Within DFT (PBEsol), tetragonal Ti4MoCu3 in P4/mmm (-1.6% uniaxial strain along [100]) is found to have a net magnetic moment of 0.22 μB per atom.

Within DFT (r2SCAN), orthorhombic Ti3Pt3Ge2Si in Imm2 (-0.8% biaxial strain in the (001) plane) is found to have a theoretical smallest direct gap of 1.253 eV.